DFT results

| Compound | Symmetry | Theory | Result |
|---|---|---|---|
| BaSrCa2Sb2O | I4mm | SevenNet-0 (machine-learned potential) | elastic constant C44 16.43 GPa; Poisson's ratio (Hill average) 0.295; longitudinal speed of sound in a polycrystal 3.606 km/s; transverse speed of sound in a polycrystal 1.944 km/s; elastic Debye temperature 208.2 K |
| Bi1 In2 Pd1 Sn1 | No. 156 | PET-OMat-S (machine-learned potential) | elastic constant C44 18.58 GPa; Poisson's ratio (Hill average) 0.405; longitudinal speed of sound in a polycrystal 2.724 km/s; transverse speed of sound in a polycrystal 1.087 km/s; elastic Debye temperature 122.1 K |
| In1 Na1 Te2 | No. 164 | PET-OMat-S (machine-learned potential) | elastic constant C44 9.15 GPa; Poisson's ratio (Hill average) 0.332; longitudinal speed of sound in a polycrystal 2.810 km/s; transverse speed of sound in a polycrystal 1.411 km/s; elastic Debye temperature 149.6 K |
| I1 Li4 N1 | No. 166 | PET-MAD-S 1.6 (machine-learned potential) | elastic constant C44 24.70 GPa; Poisson's ratio (Hill average) 0.241; longitudinal speed of sound in a polycrystal 4.755 km/s; transverse speed of sound in a polycrystal 2.777 km/s; elastic Debye temperature 366.6 K |
| NbRuP | F-43m | HSE06 | elastic constant C44 103.2 GPa; Poisson's ratio (Hill average) 0.333; longitudinal speed of sound in a polycrystal 6.638 km/s; transverse speed of sound in a polycrystal 3.320 km/s; elastic Debye temperature 439.1 K |
| Co1 Ta2 W1 | No. 225 | HSE06 | elastic constant C44 110.3 GPa; largest spin moment on one atom 1.806 μB; Poisson's ratio (Hill average) 0.290; longitudinal speed of sound in a polycrystal 4.836 km/s; transverse speed of sound in a polycrystal 2.630 km/s; elastic Debye temperature 347.0 K |
| La1 Zr3 | No. 123 | PET-OMat-S (machine-learned potential) | elastic constant C44 29.42 GPa; Poisson's ratio (Hill average) 0.322; longitudinal speed of sound in a polycrystal 3.673 km/s; transverse speed of sound in a polycrystal 1.882 km/s; elastic Debye temperature 212.2 K |
| Cd4HgZnS6 | P3m1 | Stillinger-Weber (force field) | elastic constant C44 33.41 GPa; Poisson's ratio (Hill average) 0.268; longitudinal speed of sound in a polycrystal 4.758 km/s; transverse speed of sound in a polycrystal 2.677 km/s; elastic Debye temperature 307.7 K |
| Al4 Ir5 Ta1 | No. 123 | PET-OMAD-S (machine-learned potential) | elastic constant C44 135.6 GPa; Poisson's ratio (Hill average) 0.286; longitudinal speed of sound in a polycrystal 5.153 km/s; transverse speed of sound in a polycrystal 2.821 km/s; elastic Debye temperature 390.4 K |
| Bi2 Ir1 Li1 O6 | No. 146 | MACE-MPA-0 (machine-learned potential) | elastic constant C44 27.61 GPa; Poisson's ratio (Hill average) 0.219; longitudinal speed of sound in a polycrystal 2.901 km/s; transverse speed of sound in a polycrystal 1.740 km/s; elastic Debye temperature 242.2 K |
| Cd5S3SeTe | R3m | Stillinger-Weber (force field) | elastic constant C44 30.35 GPa; Poisson's ratio (Hill average) 0.255; longitudinal speed of sound in a polycrystal 4.307 km/s; transverse speed of sound in a polycrystal 2.470 km/s; elastic Debye temperature 272.1 K |
| Ga1 Mg1 Ni2 | No. 123 | SevenNet-l3i5 (machine-learned potential) | elastic constant C44 63.41 GPa; Poisson's ratio (Hill average) 0.373; longitudinal speed of sound in a polycrystal 5.309 km/s; transverse speed of sound in a polycrystal 2.392 km/s; elastic Debye temperature 341.9 K |